Computed values

compound, space group, case, method, result
C4H5N3O5, P-1, at 2 GPa, r2SCAN+D3(BJ), first-shell H bond distance (max.) 1.074 Å; relative change in volume ΔV/V_0 -8.559 %
C10H20MgO12, P-1, -, r2SCAN+D3(BJ), first-shell H bond distance (max.) 1.096 Å
C4H4Cl2, P-1, at 4.5 GPa, HSE06+D3, first-shell H bond distance (max.) 1.081 Å; relative change in volume ΔV/V_0 -23.07 %
C2H6Hg, P21/c, at 1 GPa, HSE06+D3, first-shell H bond distance (max.) 1.091 Å; relative change in volume ΔV/V_0 -9.627 %
C10H12N2, P21/c, at 0.5 GPa, r2SCAN+D3(BJ), first-shell H bond distance (max.) 1.095 Å; relative change in volume ΔV/V_0 -3.813 %
C20H16Br2, P-1, at 6 GPa, HSE06+D3, first-shell H bond distance (max.) 1.082 Å; relative change in volume ΔV/V_0 -22.55 %
C10H5Cl2NO2, P-1, -, HSE06+D3, first-shell H bond distance (max.) 1.085 Å
C18H10Cl2, P-1, at 6 GPa, r2SCAN+D3(BJ), first-shell H bond distance (max.) 1.080 Å; relative change in volume ΔV/V_0 -18.56 %
chlorogermane, Cmc2_1, -1% biaxial strain in the (001) plane, HSE06+D3, first-shell H bond distance (max.) 1.515 Å; strain perpendicular to the (001) plane 0.622 %
C24H18N6, P-1, at 0.5 GPa, HSE06+D3, first-shell H bond distance (max.) 1.092 Å; relative change in volume ΔV/V_0 -4.606 %
C6H18SSi2, C2/c, at 6 GPa, HSE06+D3, first-shell H bond distance (max.) 1.087 Å; relative change in volume ΔV/V_0 -24.92 %
LiH2I, P2_1/m, +0.75% biaxial strain in the (001) plane, rev-vdW-DF2, first-shell H bond distance (max.) 0.766 Å; strain perpendicular to the (001) plane -1.297 %
C3H7PO2, P-1, at 4 GPa, HSE06+D3, first-shell H bond distance (max.) 1.406 Å; relative change in volume ΔV/V_0 -22.30 %
C16H4F10N4, P-1, -, r2SCAN+D3(BJ), first-shell H bond distance (max.) 1.084 Å
C14H12Br4, P-1, at 1.5 GPa, HSE06+D3, first-shell H bond distance (max.) 1.086 Å; relative change in volume ΔV/V_0 -10.41 %
C8H6I4, P-1, at 6 GPa, r2SCAN+D3(BJ), first-shell H bond distance (max.) 1.083 Å; relative change in volume ΔV/V_0 -21.50 %